Calculated properties

HSE06 gives a thin (100)-oriented layer of NbNi8 (slab thickness ca. 11 Å, Miller indices {110} in the underlying cubic lattice, Cu substitution at the outermost Ni positions) a density of states within about 0.2 eV of the Fermi level of 0.324 states/eV per atom, a spin polarisation near the Fermi level of -16.10 % and a largest spin moment on one atom of 0.652 μB. r²SCAN predicts that CoPdAs6(100) (space group No. 12) (film 8.4 angstroms in thickness) has a density of states within about 0.2 eV of the Fermi level of 0.227 states/eV per atom. GGA-PBEsol predicts that AuCu3(110) (space group No. 47) (film 6.4 angstroms in thickness) (remark: doubtful) has a density of states within about 0.2 eV of the Fermi level of 0.340 states/eV per atom. r²SCAN predicts that Y6RuGa2(10-10) (space group No. 189) (film 20.0 angstroms in thickness) has a density of states within about 0.2 eV of the Fermi level of 0.966 states/eV per atom. LDA gives the (100) surface of ScRu2P2 (space group I4/mmm) (6.0 Å film) a density of states within about 0.2 eV of the Fermi level of 0.668 states/eV per atom. LDA predicts that Fe3Ni4(010) (space group No. 71) (film 8.8 angstroms in thickness) has a density of states within about 0.2 eV of the Fermi level of 1.111 states/eV per atom, a spin polarisation near the Fermi level of -66.15 % and a largest spin moment on one atom of 2.896 μB. rev-vdW-DF2 gives the (0001) surface of Mg2RuIn (space group P63/mmc) (8.3 Å film) a density of states within about 0.2 eV of the Fermi level of 0.606 states/eV per atom. GGA-PBEsol gives Y2Pt6P (space group No. 166) a density of states within about 0.2 eV of the Fermi level of 0.319 states/eV per atom. HSE12s gives PdNi2InSb (space group P3m1) a density of states within about 0.2 eV of the Fermi level of 0.400 states/eV per atom. MGGAC gives the (100) surface of CaPdPtGe2 (space group I-4m2) (4.3 Å film) a density of states within about 0.2 eV of the Fermi level of 0.626 states/eV per atom. r²SCAN+rVV10 predicts that Y3Co(001) (space group No. 62) (film 9.3 angstroms in thickness) has a density of states within about 0.2 eV of the Fermi level of 1.240 states/eV per atom. optB88-vdW gives the (010) surface of Hf5ZrRu6 (space group Cmmm) (20.5 Å film) a density of states within about 0.2 eV of the Fermi level of 0.430 states/eV per atom. HISS gives the (001) surface of Co2Pt2Cu3 (space group C2/m) (11.9 Å film) a density of states within about 0.2 eV of the Fermi level of 0.276 states/eV per atom, a spin polarisation near the Fermi level of -16.26 % and a largest spin moment on one atom of 2.506 μB. r²SCAN gives Hf6PtP2(10-10) (space group No. 189) (film 19.0 angstroms in thickness) a density of states within about 0.2 eV of the Fermi level of 0.693 states/eV per atom. r²SCAN gives Sc5AuCu4 (space group P4/mmm) a density of states within about 0.2 eV of the Fermi level of 0.666 states/eV per atom. vdW-DF3-opt2 predicts that a (110) film of Y2ZnIn (about 8 Å thick) (remark: doubtful) has a density of states within about 0.2 eV of the Fermi level of 0.883 states/eV per atom.